Simulation summary

Crystal; Case; Method; Remark; Mean out-of-plane polar cation-anion offset in the bulk [Å]
Mo/o-Hf0.5Zr0.5O2/Mo stack in short circuit ((001)-oriented Pca2_1 film, (110)-oriented metal); 8 cation planes thick, ordered alloy, bcc Mo strained to fit the film, single domain, polarization counted from cubic fluorite, with Ge in place of all the outermost cations at its top interface, polarized away from the top interface; r2SCAN+rVV10; "not checked against measurements; the film became distorted at an interface"; 0.29
tetragonal P4mm PbTiO3(001) ferroelectric capacitor with Au(001) electrodes under short-circuit boundary conditions; 17 cation planes thick, ending in TiO2, fcc Au strained to fit the film, abrupt single-domain model; r2SCAN+rVV10; not checked against measurements; 0.41
short-circuited ZrN(111)/ZnO(0001)/ZrN(111) capacitor with a wurtzite film and Zr-terminated electrodes; 8 cation planes thick, rock-salt ZrN strained to fit the film, single domain; r2SCAN+rVV10; not checked against measurements; 0.63
a shorted capacitor of wurtzite Al0.86Sc0.14N (0001) between MoSi2(110) electrodes; 8 cation planes thick, ordered alloy with zigzag chains of the rarer cation, tetragonal MoSi2 strained to fit the film, abrupt single-domain model; r2SCAN+rVV10; not checked against measurements; 0.56
short-circuited metal-insulator-metal stack (metal: Al(111), insulator: wurtzite Al0.86B0.14N(0001)); 8 cation planes thick, ordered alloy with zigzag chains of the rarer cation, fcc Al strained to fit the film, abrupt single-domain model; r2SCAN+rVV10; not checked against measurements; 0.56
polar Pca2_1 Hf0.5Zr0.5O2(001) slab between the O faces of two IrO2(100) electrodes shorted together; 8 cation planes thick, ordered alloy, rutile IrO2 strained to fit the film, abrupt single-domain model, polarization counted from cubic fluorite, with 1 O removed for each outermost cation at its top interface, polarized toward the top interface; r2SCAN+rVV10; not checked against measurements; 0.29